Computed values

Formula, Case, Method, Remark, Shortest axis of the pseudocubic unit cell [angstrom], "Pseudocubic lattice parameter bpc, with apc ≤ bpc ≤ cpc [angstrom]", Largest pseudocubic lattice parameter [angstrom]
"Gd-doped, O-deficient tetragonal ZrO₂ (P42/nmc) with Gd on 12.5% of cation sites and compensating vacancies on 3.12% of O sites", "coherent with the (001) plane of the polar phase at -2% biaxial strain, in its own most stable orientation, one SQS supercell (Zr₂₈Gd₄O₆₂)", DFT-LDA, not checked against measurements, 4.963, 5.121, 5.124
Sc-doped antipolar orthorhombic Pbca Hf₀.₅Zr₀.₅O₂ with 18.8% Sc on the cation sites and 4.69% charge-compensating O vacancies on the O sites, "0 GPa, Hf₁₃Zr₁₃Sc₆O₆₁ quasirandom supercell, single configuration", r2SCAN+rVV10, not checked against measurements, 5.047, 5.084, 5.161
"monoclinic Hf₀.₅Zr₀.₅O₂, space group P21/c, with Y on 12.5% and Ta on 12.5% of cation sites", "0 GPa, Hf₁₂Zr₁₂Y₄Ta₄O₆₄ quasirandom supercell, single configuration", DFT (PBEsol), not checked against measurements, 5.125, 5.212, 5.290
"Sr-doped, O-deficient tetragonal ZrO₂ (P42/nmc) with Sr on 3.12% of cation sites and compensating vacancies on 1.56% of O sites", "coherent with the (111) plane of the polar phase at -3% biaxial strain, in its own most stable orientation, one SQS supercell (Zr₃₁SrO₆₃)", DFT-LDA, "not checked against measurements; the tetragonal cell is distorted, and is tetragonal only on average", 5.070, 5.074, 5.192
"Gd,Si-codoped m-ZrO₂ (P21/c), 12.5% Gd and 6.25% Si per cation site, compensating V_O on 3.12% of O sites", "0 GPa, Zr₂₆Gd₄Si₂O₆₂ quasirandom supercell, single configuration", hybrid DFT (HSE06), not checked against measurements, 5.198, 5.231, 5.350
tetragonal (P42/nmc) HfO2 with Lu on 12.5% of the cation sites and compensating vacancies on 3.12% of the O sites, "stress-free, one quasi-random Hf28Lu4O62 cell", r2SCAN+rVV10, not checked against measurements, 5.077, 5.081, 5.125
"vacancy-compensated Al-doped Pca2₁ HfO₂, Al on 6.25% of cation sites and vacancies on 1.56% of O sites", "coherent with the (111) plane of the polar phase at -2% biaxial strain, in its own most stable orientation, one SQS supercell (Hf₃₀Al₂O₆₃)", DFT (PBEsol), not checked against measurements; the best-oriented polar phase is strongly distorted, 5.004, 5.022, 5.197
"baddeleyite-type (P21/c) HfO₂ with Y substituting 6.25% of the cations, dopant-compensating vacancies on 1.56% of the O sites and additional uncompensated vacancies on 3.12% of the O sites", "0 GPa, Hf₃₀Y₂O₆₁ quasirandom supercell, single configuration", DFT (r2SCAN), not checked against measurements, 5.135, 5.193, 5.300
t-Hf₀.₂₅Zr₀.₇₅O₂ (P42/nmc), "0 GPa, Zr₂₄Hf₈O₆₄ quasirandom supercell, single configuration", DFT (r2SCAN), -, 5.084, 5.084, 5.220
undoped tetragonal Hf₀.₂₅Zr₀.₇₅O₂ (P42/nmc) with charge-uncompensated vacancies on 1.56% of O sites, "0 GPa, Zr₂₄Hf₈O₆₃ quasirandom supercell, single configuration", DFT-LDA, not checked against measurements, 5.022, 5.022, 5.105
Ca-substituted m-phase ZrO₂ (P21/c) with a Ca cation fraction of 3.12% and a compensating O-vacancy fraction of 1.56%, "coherent with the (001) plane of the polar phase at 0% biaxial strain, in its own most stable orientation, one SQS supercell (Zr₃₁CaO₆₃)", r2SCAN+rVV10, not checked against measurements, 5.065, 5.273, 5.292
"La-doped, O-deficient tetragonal HfO₂ (P42/nmc) with La on 6.25% of cation sites and compensating vacancies on 1.56% of O sites", "coherent with the (111) plane of the polar phase at +1% biaxial strain, in its own most stable orientation, one SQS supercell (Hf₃₀La₂O₆₃)", DFT-LDA, "not checked against measurements; the tetragonal cell is distorted, and is tetragonal only on average", 5.068, 5.089, 5.124